DFT results

I4/m XeIF7(001) on P42/nmc ZrO2(001) by r2SCAN+rVV10 with HSE06 band edges => valence offset (film less substrate) -2.24 eV, conduction offset (film less substrate) -3.24 eV
F-43m BeS(110) on I-42d ZnCN2(110) by r2SCAN+rVV10 with HSE06 band edges => valence offset (film less substrate) 0.61 eV, conduction offset (film less substrate) -0.23 eV
P41212 MgAs4(100) on Ia-3 Gd2O3(110) by r2SCAN+rVV10 with HSE06 band edges (remark: 4f levels left out) => valence offset (film less substrate) 2.62 eV, conduction offset (film less substrate) -1.37 eV
tetragonal Ba$_{3}$In$_{2}$O$_{6}$(001)/tetragonal lead titanate (210) heterostructure by r2SCAN+rVV10 with HSE06 band edges => valence offset (film less substrate) -0.53 eV, conduction offset (film less substrate) -1.28 eV
cubic boron nitride (110)/half-Heusler yttrium platinum antimonide (110) heterostructure by r2SCAN+rVV10 with HSE06 band edges => valence offset (film less substrate) -3.37 eV, conduction offset (film less substrate) 1.78 eV
P212121 As2O5(100) on I-42d MgGeAs2(001) by r2SCAN+rVV10 with HSE06 band edges => valence offset (film less substrate) -3.26 eV, conduction offset (film less substrate) -0.98 eV
tetragonal AlInP$_{2}$(112) [zincblende (110)]/tetragonal copper aluminum diselenide (110) heterostructure, fit 2 by r2SCAN+rVV10 (remark: not checked against measurements) => valence offset (film less substrate) -0.34 eV, conduction offset (film less substrate) -0.05 eV
P21/c Ba2TiO4(10-1) on R-3m RbErO2(10-14) by r2SCAN+rVV10 with HSE06 band edges (remark: 4f levels left out) => valence offset (film less substrate) -1.39 eV, conduction offset (film less substrate) -0.71 eV